Computed values

Compound	Case	Functional	Remark	Result
InGaZnO$_4$ in a low-density amorphous state at 5.24 g/cm³	Ga atom (bonded to 4 O; 3.84 Å from the defect) at interstitial H (charge -1; as H on metal; nearest metals In at 1.9 Å, In at 2.1 Å, Ga at 3.1 Å, Ga at 3.1 Å and Zn at 3.4 Å)	HSE06 on r2SCAN geometries	such values missed their lab check; a learned potential made the glass; usually not the lowest form at this charge	⁷¹Ga QCC (C_Q) 15.9 MHz
amorphous Ga2O3	Ga atom (neighbours O at 1.87, 2.01, 2.04 and 2.05 Å; H at 1.52 Å; nearest metal Ga at 3.10 Å; 1.52 Å from the defect) at an O vacancy holding two H (charge 0; as two H on metals; the missing O was bonded to 3 Ga; nearest metals Ga at 1.8 Å, Ga at 1.8 Å, Ga at 2.5 Å, Ga at 3.1 Å and Ga at 3.5 Å)	HSE06 on r2SCAN geometries	such values missed their lab check; a learned potential made the glass	⁷¹Ga QCC (C_Q) -41.2 MHz; η$_Q$ 0.47
a-In–Ga–Zn–O with cation ratio In:Ga:Zn = 5:1:3	Ga atom (bonded to 4 O; 2.40 Å from the defect) at interstitial H (charge -1; as a hydroxyl; nearest metals Ga at 2.4 Å, Ga at 2.6 Å, Zn at 2.6 Å, In at 2.7 Å and In at 2.8 Å)	r2SCAN meta-GGA	such values missed their lab check; a learned potential made the glass; it may ionize in a larger cell; metals trap two of the electrons, and in HSE06 such forms are almost never as stable as charge +1; includes a lasting rearrangement of the glass	⁷¹Ga QCC (C_Q) 9.3 MHz; η$_Q$ 0.53
amorphous In-Ga-Zn oxide (In:Ga:Zn = 2:1:1)	Ga atom (bonded to 4 O; 3.46 Å from the defect) at interstitial H (charge -1; as H on metal; nearest metals In at 1.8 Å, In at 1.9 Å, Ga at 2.8 Å, In at 3.4 Å and Ga at 3.5 Å)	HSE06 on r2SCAN geometries	such values missed their lab check; a learned potential made the glass; usually not the lowest form at this charge	⁷¹Ga QCC (C_Q) -21.9 MHz